BaSrCu4 (Immm)
functional: r2SCAN
lowest optical-branch frequency at the BZ center (negative for an imaginary mode): 61.97 cm^-1

Ca3SeO6 (R-3)
functional: PET-OMat-S+D3(BJ) (machine-learned potential)
lowest optical-branch frequency at the BZ center (negative for an imaginary mode): 129.2 cm^-1

BeZnGe₂Sb₄ (I4̄)
functional: r2SCAN
lowest optical-branch frequency at the BZ center (negative for an imaginary mode): 64.15 cm^-1

NiMoO3 (R-3), +1% biaxial strain in the (0001) plane
functional: PET-OMat-S (machine-learned potential)
remark: doubtful: it relaxed to a cell whose proportions differ from the given one's by over 8%
lowest optical-branch frequency at the BZ center (negative for an imaginary mode): 85.14 cm^-1

K₆O₂S (P3̄1m), at 3 GPa
functional: r2SCAN
lowest optical-branch frequency at the BZ center (negative for an imaginary mode): -61.48 cm^-1

Ca₃Li₂Zn₂P₄ (P3̄m1)
functional: r2SCAN
lowest optical-branch frequency at the BZ center (negative for an imaginary mode): 67.99 cm^-1

NiCuAs (P4/nmm)
functional: SevenNet-l3i5 (machine-learned potential)
remark: doubtful: it relaxed to a cell whose proportions differ from the given one's by over 8%
lowest optical-branch frequency at the BZ center (negative for an imaginary mode): 51.99 cm^-1

Hf₃B₄ (Immm)
functional: HSE06
lowest optical-branch frequency at the BZ center (negative for an imaginary mode): 151.4 cm^-1